First-principles data

## the aqueous reaction HF + Si(OH)3(SiH2OH) → SiH2F(OH) + SiH(OH)3, undissociated molecules at 1 mol/L in pure water, no explicit solvent
PBE0-D3(BJ)/SMD//B3LYP-D4 results
remark: checked against only a few measurements; the continuum hydrates HF too weakly
change in Gibbs energy on reaction at 25 °C: -146.7 kJ/mol